Simulation summary

Formula, Symmetry, Case, Theory, Result
AlB2-type ZrB2, P6/mmm, "Al substituting for Zr, 1 in 8", LDA, density of states within about 0.4 eV of the Fermi energy 0.104 states/eV per atom
BaMo3Te3, P63/m, -, HSE06, volume 26.1 Å³ per atom